r²SCAN predicts that ZrMo2N3 [P-6m2] (on the lattice of ZrNb2N3) (remark: doubtful) has a resistivity ρ at 300 K of 75 μΩ cm.
r²SCAN predicts that TiZrSnC (titanium zirconium tin carbide) [P-6m2] has a resistivity ρ at 300 K of 18 μΩ cm.
PBEsol predicts that IrCu [P4/nmm] (on the lattice of AgCu) has a resistivity ρ at 300 K of 23 μΩ cm.
r²SCAN predicts that AuAgZn2 [Fm-3m] has a resistivity ρ at 300 K of 7 μΩ cm.
r²SCAN predicts that Pd5AgSi [P4/mmm] has a resistivity ρ at 300 K of 6 μΩ cm.
r²SCAN gives MgNiP (magnesium nickel phosphide) [P4/nmm] a resistivity ρ at 300 K of 27 μΩ cm.
PBEsol predicts that C14 Be2V has a resistivity ρ at 300 K of 32 μΩ cm.
PBEsol gives Cu3Sb (tricopper antimonide) [I4/mmm] a resistivity ρ at 300 K of 10 μΩ cm.
r²SCAN gives SrPdSb (strontium palladium antimonide) [P63/mmc] a resistivity ρ at 300 K of 33 μΩ cm.
PBEsol predicts that SrMgZn2Si2 (strontium magnesium zinc silicide) [P-3m1] has a resistivity ρ at 300 K of 62 μΩ cm.
r²SCAN gives Sr2GaGe (strontium gallium germanide) [Amm2] (remark: doubtful) a resistivity ρ at 300 K of 74 μΩ cm.
PBEsol predicts that YPt2Zn [P4/mmm] has a resistivity ρ at 300 K of 21 μΩ cm.
r²SCAN predicts that CaLaN4 [C2] has a resistivity ρ at 300 K of 24 μΩ cm.
r²SCAN predicts that the Ag-Zr compound AgZr [P-3m1] has a resistivity ρ at 300 K of 57 μΩ cm.
r²SCAN predicts that HfNbC2 (hafnium niobium carbide) [Pmmn] has a resistivity ρ at 300 K of 31 μΩ cm.
PBEsol predicts that Hf2Ti3ZrN6 (hafnium titanium zirconium nitride) [P-3m1] has a resistivity ρ at 300 K of 18 μΩ cm.